First-principles data

DFT (PBEsol) run on zincblende InP (F-43m, #216), La_In defect, neutral (remark: from a small supercell, whose images affect the defect strongly) finished: shortest La–P distance around La (×4) = 2.78 Å, La–P bond-stretching force constant (4 nearest P neighbours) = 5.9 eV/Å²